Compound & Space group & Case & Functional & Remark & Result \\
\hline
Cu$_{2}$Lu & Imma & r2SCAN-optimized geometry with lattice parameters a < b < c & r2SCAN + SOC + Boltzmann transport with a constant mean free path & not checked against measurements & transverse orbital magnetoresistance Δρ/ρ (averaged over three axes, with field times mean free path at 100 T nm) 2.7 %; transverse orbital magnetoresistance Δρ/ρ (averaged over three axes, with field times mean free path at 1000 T nm) 63 %; longitudinal orbital magnetoresistance Δρ/ρ (averaged over three axes, with field times mean free path at 100 T nm) 1.2 %; longitudinal orbital magnetoresistance Δρ/ρ (averaged over three axes, with field times mean free path at 1000 T nm) 21 % \\
intermediate in the aqueous oxidation of the Si-Si bond of SiH2(OH)-SiH2PH2 (a cluster model of phosphorus-doped silicon) by peracetic acid & - & 3 further explicit waters, etchant at 1 mol/L, multistep oxidation; at this point: adduct & B3LYP-D4/C-PCM & - & Si-Si distance (bond to the leaving group) 2.374 Å \\
Pca2_1 HfO$_{2}$ (001) slab in vacuum (3 cation layers) & - & bulk polarization along c, pristine surfaces & HSE06 on r2SCAN+rVV10 geometries & not checked against measurements; it may have no barrier to the lower form; only metastable & vacuum level at the polarization's positive face minus that at its negative face -2.80 eV \\
gas-phase reaction SiH3OCH(CH2N(CH3)2)(CH3) → CH3N(CH2)CH3 + SiH3OCHCH3 & - & - & a collision-limit estimate on ωB97M(2)//PBE0-D3(BJ) with Lindemann falloff & not checked against measurements & log10 of an upper bound on the rate constant in s⁻¹ (300 °C, in 100 Pa of N2) -9.2 \\
amorphous InGaZnO4 of low density (5.53 g/cm³) & - & Ga atom (neighbours O at 1.83, 1.85, 1.89 and 1.90 Å; nearest metal Ga at 2.66 Å; 2.74 Å from the defect) at an O vacancy (charge +2; the missing O was bonded to 1 In, 2 Ga and 1 Zn; nearest metals In at 2.4 Å, Ga at 2.5 Å, Zn at 2.5 Å, Ga at 2.7 Å and Ga at 3.3 Å) & LAK ΔSCF on r2SCAN geometries & not checked against measurements; a learned potential made the glass; without the cell's charged background, about 0.2 eV higher per unit of positive charge & core-level Ga 2p binding-energy shift (relative to its element's mean in the defect-free film) 0.41 eV \\
TiSi$_{2}$O$_{6}$ glass & - & reaction Ti-O + H2O → Ti-OH + H-O of one molecule with one Ti-O bond, single typical site, bond length 1.81 Å, target Ti coordination: 4 O, leaving O coordination: 1 Si and 1 Ti, angle to the bond at O: 155° & PBE0-D3(BJ) on r2SCAN+rVV10 geometries & barely checked against measurements; a learned potential made the glass; probably about 0.2 eV too low, to judge by coupled cluster on molecules; the search is unsure in glasses with a metal; the attacked bond doesn't fully break & transition-state energy (relative to the free gas and the empty glass) 0.40 eV \\
V_O defect in the interface region of a-Al$_{2}$O$_{3}$ on a-InGa$_{3}$Zn$_{2}$O$_{8}$ & - & 2.3 Å into the amorphous InGa3Zn2O8 from interface 2, total charge +2, reaction: H in the O vacancy + H on a nearby anion → the vacancy + H2 & r2SCAN + harmonic transition-state theory & one path at one site in one model; the H2 is bound to the site; more than one step, with one saddle converged; the reactants have a lower arrangement; only H's modes are counted, with one too many at the saddle; no tunnelling; not checked against measurements & kinetic isotope effect on the forward rate, hydrogen over deuterium (at 125 °C) 1.8; kinetic isotope effect on the forward rate, hydrogen over deuterium (at 400 °C) 1.3 \\
hydroxyl-covered hexagonal La$_{2}$O$_{3}$(0001) bearing 10.0 OH groups per square nanometer & - & O atom (in CH3O3S; bonded to S; accepting an H bond from O) of the adsorbed product of the step OH* + MeSO3H → O3SMe* + H2O, adsorbed at an areal density of 0.83/nm² & HSE06 ΔSCF on r2SCAN+rVV10 geometries & its lab check passed, but had no case like this; one of several forms of this termination; the surface is metastable, as it has a lower form; the substrate's O line converged slowly; the product may have lower forms; a little less sure, as it converged slowly & core-level O 1s binding-energy shift (relative to the substrate's own line) 4.11 eV \\